Computed values

At the DFT-r2SCAN level, the (1 1 2) facet of RaNi2P4 in Immm (ISPIN = 1) shows a surface energy of 0.8 J/m².
According to r2SCAN+rVV10, the (2 2 1) facet of ordered ZrNiGe0.75Si0.25 in P-43m (ISPIN = 1) (remark: may be polar) has a surface energy of 2.5 J/m².
At the DFT-r2SCAN level, the (01-12) facet of Li3LaAs2 in P-3m1 shows a surface energy of 0.7 J/m².
According to DFT-r2SCAN, the (0001) facet of Nb14CoB30 in P6/mmm has a surface energy of 2.4 J/m².
According to DFT-r2SCAN, the (0 0 1) facet of MnNb11As2Te14 in Pm has a surface energy of 0.3 J/m².
At the DFT-r2SCAN level, the (121) surface of AgScHfSe4 in Imma shows a surface energy of 0.6 J/m².
According to DFT-r2SCAN, the (1 1 0) facet of Pt5Ga3 in Cmmm (differently terminated) has a surface energy of 1.3 J/m².
At the DFT-r2SCAN level, the (0 1 0) facet of K2ZnH4 in Pnma shows a surface energy of 0.3 J/m².
According to DFT-r2SCAN, the (1 0 -1) facet of BeAl2SiO6 in P21/c has a surface energy of 1.5 J/m².
According to DFT-r2SCAN, the (0 1 0) facet of EuSc4O6 in Cmcm has a surface energy of 1.2 J/m².
According to DFT-r2SCAN, the (10-11) facet of PdCu2Be3 in P-3m1 has a surface energy of 2.0 J/m².
At the DFT-r2SCAN level, the (2 1 1) facet of cubic SrVO3 shows a surface energy of 0.9 J/m².
According to r2SCAN+rVV10, the (110) surface of CsPb in I41/acd (remark: perhaps lowered by a distortion) has a surface energy of 0.3 J/m².
At the r2SCAN+rVV10 level, the (2 1 1) facet of FeB-type LaSi shows a surface energy of 1.1 J/m².
At the DFT-r2SCAN level, the (0 0 1) facet of YZrCN in P4/mmm shows a surface energy of 1.2 J/m².
According to r2SCAN+rVV10, the (11-20) surface of Li2Ba2AgAsTe2 in P63mc has a surface energy of 0.6 J/m².